Calculated properties

Calculations on WZr₂Ge₂ (P4/mbm, #127) with r2SCAN+SOC yield a formation energy from the elements of -0.65 eV/atom.
With DFT (r2SCAN), we obtain for AgY₂Mg (P4/mmm, #123) a formation energy from the elements of -0.22 eV/atom.
Calculations on ordered TaSe₁.₇₅S₀.₂₅ (Pm, #6) with r2SCAN+D3(BJ) yield a formation energy from the elements of -0.96 eV/atom.
Calculations on W₄V₂CN₅ (P3m1, #156) with DFT (r2SCAN) yield a formation energy from the elements of -0.56 eV/atom.
Calculations on Sn₂ZnAu₃Sc₃ (Amm2, #38) with PET-MAD-S 1.6 (machine-learned potential) yield a formation energy from the elements of -0.69 eV/atom.
Calculations on CdScMg₂ (I4/mmm, #139) with DFT (LDA) (remark: doubtful: it includes the strain energy of another functional's geometry) yield a formation energy from the elements of -0.16 eV/atom.
With PET-OMAD-S (machine-learned potential), we obtain for Ag₄Pd₄Pt (I4/mmm, #139) a formation energy from the elements of -0.02 eV/atom.
With DFT-PBEsol, we obtain for MoWZn₂N₄ (P-6m2, #187) a formation energy from the elements of -0.41 eV/atom.
With optB88-vdW, we obtain for Nb₂LiKO₆ (R3, #146) a formation energy from the elements of -2.83 eV/atom.
With rVV10, we obtain for TaW2S6 (Cm) a formation energy from the elements of -0.98 eV/atom.
Calculations on InCd₂Sc₃O₈ (Cm, #8) with MACE-MPA-0+D3(BJ) (machine-learned potential) yield a formation energy from the elements of -2.59 eV/atom.
Calculations on WU₂ (I4/mmm, #139) with DFT (r2SCAN) yield a formation energy from the elements of 0.25 eV/atom.
Calculations on MgAg2SiS4 (I-42m) with DFT-PBEsol yield a formation energy from the elements of -0.66 eV/atom.
With TM, we obtain for Ga₂Mg₂S₂Se₃ (P-3m1, #164) (remark: doubtful: it includes the strain energy of another functional's geometry) a formation energy from the elements of -1.01 eV/atom.
Calculations on Cu₄Ag₃ (I4/mmm, #139) with MACE-MPA-0 (machine-learned potential) yield a formation energy from the elements of 0.05 eV/atom.
Calculations on ZnKRbGe (Amm2, #38) with vdW-DF2 yield a formation energy from the elements of -0.30 eV/atom.
With DFT-PBEsol, we obtain for Sc4GaGeC2 (P-6m2) a formation energy from the elements of -0.64 eV/atom.
Calculations on ordered AlP₀.₅As₀.₅ (I-42d, #122) with rSCAN yield a formation energy from the elements of -0.70 eV/atom.
Calculations on Pt₂HfS₆ (R-3, #148) with DFT (LDA) (remark: doubtful: it includes the strain energy of another functional's geometry) yield a formation energy from the elements of -0.83 eV/atom.
With DFT (LDA), we obtain for Rb2TeCl2Br4 (I4/m) (remark: doubtful: it includes the strain energy of another functional's geometry) a formation energy from the elements of -1.38 eV/atom.
With hybrid DFT (HSE06), we obtain for CrNi5Zn4 (P4/mmm) (remark: doubtful: it includes the strain energy of another functional's geometry) a formation energy from the elements of -0.01 eV/atom.
Calculations on Au3CuIn2Sn6 (P-3m1) with DFT-PBEsol yield a formation energy from the elements of -0.09 eV/atom.
With DFT-PBEsol, we obtain for Bi₃Au₃Ba (P6₃/m, #176) a formation energy from the elements of -0.38 eV/atom.
Calculations on BiNa₂Cs (Pmmn, #59) with DFT-PBEsol yield a formation energy from the elements of -0.39 eV/atom.
With optB88-vdW, we obtain for CuRbTe₃ (C2/c, #15) (remark: doubtful: it includes the strain energy of another functional's geometry) a formation energy from the elements of -0.36 eV/atom.
Calculations on LaVO4 (P4/nbm) with MS-B86bl (remark: doubtful: it includes the strain energy of another functional's geometry) yield a formation energy from the elements of -2.85 eV/atom.
With BEEF-vdW, we obtain for Cu2In2Sb (C2/m) (remark: doubtful: it includes the strain energy of another functional's geometry) a formation energy from the elements of 0.14 eV/atom.
With r2SCAN+D3(BJ), we obtain for an ultrathin sheet of IrHgCl₆ (C2, #5) (number of layers: 1) a formation energy from the elements of -0.64 eV/atom.
With BLYP, we obtain for GaInLa₂O₆ (P2₁/c, #14) (remark: doubtful: it includes the strain energy of another functional's geometry) a formation energy from the elements of -2.59 eV/atom.
With DFT-PBEsol, we obtain for Nb₃CN₂ (P2₁, #4) (remark: doubtful: it relaxed to a cell whose proportions differ from the given one's by over 8%) a formation energy from the elements of -1.08 eV/atom.
With DFT (r2SCAN), we obtain for Pb₂Ga₃Zn₆Sr₃Ge (Fmm2, #42) a formation energy from the elements of -0.38 eV/atom.
With MS2, we obtain for V₃Ta₃Si₂Ge (P-6, #174) (remark: doubtful: it includes the strain energy of another functional's geometry) a formation energy from the elements of -0.49 eV/atom.